Simulation summary

According to PET-OMat-S (machine-learned potential), the (112̄0) facet of hexagonal cesium magnesium chloride (7.5 Å film) has a surface energy of 0.1 J/m².
At the MACE-MPA-0 (machine-learned potential) level, the (110) facet of c-boron nitride (5.1 Å film) shows a surface energy of 2.6 J/m².
At the PET-OMat-S (machine-learned potential) level, the (112̄0) facet of CuSi₂P₃ (P3m1) (3.8 Å film) shows a surface energy of 0.4 J/m².
According to PBE, the (110) surface of NiIn4 (Ccce) (8.2 Å film) (remark: doubtful: it includes the strain energy of another functional's geometry) has a surface energy of 0.7 J/m².